Simulation summary

## Pt2Pd8MgInGe2 (I4/mmm, no. 139)
PET-OMat-S (machine-learned potential) results
polycrystalline transverse sound velocity: 2.093 km/s
Debye temperature from elastic wave velocities: 275.6 K

## (10-10)-oriented hexagonal Ni3Sn surface, 9.1 Å thick film
DFT (r2SCAN) results
mean nearest-neighbour (NN) spacing: 2.481 Å
height difference between the highest and lowest nuclei in the film: 7.641 Å
separation of the closest pair of atoms: 2.382 Å

## TaAg2Pt2 (Cm, no. 8)
hybrid DFT (HSE06) results
volume per atom: 16.2 Å³ per atom

## (100)-oriented HfTi2N2 surface (Immm, no. 71), 4.6 Å thick film
hybrid DFT (HSE06) results
remark: doubtful: it includes the strain energy of another functional's geometry
surface energy: 2.98 J m-2